First-principles data

When the loss of NH₂ from AlH(NH₂)₂ to give AlH(NH₂) in the gas phase is calculated with PBE0-D3(BJ)//ωB97X-D3(BJ) (remark: not checked against measurements), the energy required to break the bond at T = 0 K is 4.39 eV.

When the reaction Mo(CH2CHCH2)Cp(CO)2* → MoCp(CO)2* + CH2CHCH2* on Mo(111) is calculated with harmonic transition-state theory on r²SCAN+rVV10//rev-vdW-DF2 (remark: the same calculation in rev-vdW-DF2 missed its lab check on barriers), the log10 k_f(200 °C) in s⁻¹ is 9.4, the log10 k_f(300 °C) in s⁻¹ is 10.3, the log10 k_f(400 °C) in s⁻¹ is 11.0, the log10 of the reverse rate coefficient in s⁻¹ per surface site at 300 °C, for unit coverages of the reacting species is -5.3 and the log10 of the fraction of gas-phase collisions with the surface that lead to reaction at 300 °C is 0.0.

When EtSH adsorbed on bare β-Mo2N(001) (0.69 intact molecules per nm²) is calculated with rev-vdW-DF2 (remark: the same calculation in r2SCAN+rVV10 missed its lab check; the surface is metastable, as it has a lower form; at best metastable, as a reacted form is lower in r2SCAN+rVV10), the adsorption energy (negative if bound) is -1.23 eV.

We ran LAK on r²SCAN geometries on an O atom (bonded to 3 In and 1 Ga at 1.95 to 2.64 Å) in a-In–Ga–Zn–O with cation ratio In:Ga:Zn = 10:1:1 (defect-free, melt-quenched sample 3) (remark: such values missed their lab check; a learned potential made the glass) and found that its ¹⁷O quadrupolar coupling constant C_Q is 3.47 MHz.